Calculated properties

Compound & Symmetry & System & Theory & Remark & Result & observed \\
\hline
MoWSSe$_{3}$ & Pmm2 & neutral molybdenum-on-selenium antisite defect (Mo$_{\mathrm{Se}}$) (site 2 of 3), 48-atom cell & r2SCAN+rVV10 & - & mean radial displacement of the defect's first coordination shell (positive outward) -0.046 Å; largest displacement magnitude among host-lattice atoms 0.113 Å & - \\
ordered In$_{0.375}$Ga$_{0.625}$P & Pmm2 & neutral phosphorus-site vacancy (V$_{\mathrm{P}}$) (site 4 of 6), 32-atom cell, from the pure elements & HSE06 hybrid DFT & doubtful: it includes the strain energy of another functional's geometry & defect formation enthalpy ΔH$_{f}$ 3.6 eV & - \\
Mn$_{3}$Cr$_{3}$O$_{8}$ & C2/m & - & DFT-LDA & not the ground state; doubtful: the moment doesn't fit the electron count, so bands are partly filled on this k-mesh & highest spin moment of any atom 4.249 Bohr magnetons & - \\
Al$_{5}$Mn(10$\bar{1}$0) surface & P$\bar{6}$2m & 16.2 Å film & r2SCAN+rVV10 & - & workfunction 3.8 eV & - \\
Al$_{2}$Ga$_{3}$Y(10$\bar{1}$0) surface & P$\bar{3}$m1 & 15.7 Å film & DFT-LDA & - & electronic DOS in a window of about ±0.2 eV centered on the Fermi energy 0.355 states/eV per atom & - \\
MoZrSi$_{4}$C$_{6}$ & Pmm2 & zirconium-site niobium (Nb$_{\mathrm{Zr}}$), 1 in 4 & HSE06 hybrid DFT & - & electronic DOS in a window of about ±0.4 eV centered on the Fermi energy 0.136 states/eV per atom & - \\
Co$_{5}$Se$_{8}$ & I$\bar{4}$m2 & neutral interstitial hydrogen (H$_{\mathrm{i}}$), 26-atom cell & HSE06 hybrid DFT & - & electronic DOS in a window of about ±0.4 eV centered on the Fermi energy 0.281 states/eV per atom & - \\
SrHfO3 & Cmcm & Mg substituting for Sr (4-fold site), 12.5% Mg & DD-RSH-CAM & - & calculated widest gap in the density of states around E$_{F}$ 7.007 eV; calculated E$_{gap}$ (HOMO-LUMO) 7.007 eV & undoped SrHfO3 (cubic perovskite, Pm-3m): band gap = 6.1 eV \\